[r2SCAN] RbKFe4S6 (#38): distance between the nearest iron and sulfur atoms = 2.21 Å, distance between the nearest potassium and sulfur atoms = 3.48 Å, distance between the nearest rubidium and sulfur atoms = 3.50 Å
[r2SCAN] SrIrPdGaSn (#129): mean Bader charge on strontium atoms = 1.43 e, mean Bader charge on iridium atoms = -1.40 e, mean Bader charge on palladium atoms = -0.74 e, mean Bader charge on gallium atoms = 0.44 e, mean Bader charge on tin atoms = 0.26 e
[r2SCAN] Y2AgGa3 (#156): density of states at the Fermi level = 0.21 per eV per atom
[HSE06] CsCu2IBrCl (#11): computed smallest direct gap = 3.43 eV, computed E_gap with SO coupling = 3.36 eV, computed spin-orbit-corrected direct band-gap energy = 3.36 eV
[r2SCAN] Na3Mg2RhO6 (C2/m): formation enthalpy = -1.93 eV/atom
[r2SCAN] Ca2PtAl4Ge2 (#139): N_3d(E_F) of Ca in states/(eV·Ca atom) = 0.38, N_5d(E_F) of Pt in states/(eV·Pt atom) = 0.063, N_3p(E_F) of Al in states/(eV·Al atom) = 0.052, N_4s(E_F) of Ge in states/(eV·Ge atom) = 0.010, N_4p(E_F) of Ge in states/(eV·Ge atom) = 0.16
[r2SCAN+U shifted to the HSE06 gap] SrTiVO5 (C2/c): computed onset energy in excess of the band gap E_g = 0.40 eV, absorption threshold for vertical transitions at α = 10 μm⁻¹ = 3.58 eV, direct contribution to the absorption coefficient at 589 nm = 0.73 per μm, ideal solar cell efficiency for a 0.5 μm thick absorber with direct absorption only = 15.7 %
[r2SCAN] AuP2O6 (#15): band-gap shift per unit pressure = -14.8 meV/GPa, computed dE_g/d ln V = 0.33 eV, computed hydrostatic deformation potential of the lowest direct gap (dE/d ln V) = 0.22 eV, logarithmic derivative of the magnetic moment with respect to volume = 0.03, bulk modulus = 22.3 GPa
[r2SCAN] Na3P11 (Pbcn): mean Bader charge on sodium atoms = 0.86 e, mean Bader charge on phosphorus atoms = -0.23 e
[r2SCAN] UPSe (#129): interband part of Im ε(ω) at a photon energy of 3 eV = 9.1, interband part of Im ε(ω) at a photon energy of 5 eV = 10
[r2SCAN] BaCu2SnS4 (#5): hole eff. mass (7° from [10−1]) = 1.4 m0, hole eff. mass (b direction) = 1.4 m0, hole eff. mass (19° from [101]) = 7.1 m0
[r2SCAN] ZrCoRu2B (#123): logarithmic derivative of the magnetic moment with respect to volume = 2.46, bulk modulus = 223 GPa
[r2SCAN] MnZn6Al (#123): maximum ρλ over the transport axes = 19.2 ×10⁻¹⁶ Ω m²
[r2SCAN+rVV10] Cs2Au2ThSe4 (#12): occupied Th 5f band center relative to the valence band maximum = -1.72 eV, Se 4p orbital occupancy per atom = 4.8, occupied Se 4p band center relative to the valence band maximum = -2.68 eV
[r2SCAN shifted to the HSE06 gap] Zr2Ru3Bi2 (R3m): refractive index in the long-wavelength limit = 5.04, high-frequency dielectric constant = 25.4, refractive index n (λ = 589 nm) = 4.18, zero-frequency electronic birefringence Δn(0) = 0.110, birefringence at 589 nm = 0.321, absorption threshold for vertical transitions at α = 1 μm⁻¹ = 0.73 eV
[r2SCAN] K3Pm2SmO6 (#12): hole eff. mass (b direction) = 2.0 m0, m_h* (∥ a) = 2.0 m0, effective mass of holes along c* = 7.4 m0